3C-silicon carbide (F-43m), molybdenum-on-silicon substitution, charge state +2, free-carrier scattering neglected
functional: r2SCAN + T-matrix and Boltzmann transport
remark: this method missed its lab check on dopants that give free carriers; the defect's scattering is probably a little low; may not be converged in the phonon mesh; rough, as it's largely extrapolated to long waves
lattice thermal conductivity at 300 K (1e21 defects/cm³): 75.5 W/(m K)